Simulation summary

1. gas-phase ion-pair formation e⁻ + TeMe(SiH3) → TeMe⁻ + SiH3⁺ + e⁻: r²SCAN-D4//ωB97X-D3(BJ) (remark: not checked against measurements) thermochemical threshold energy at 0 K 9.20 eV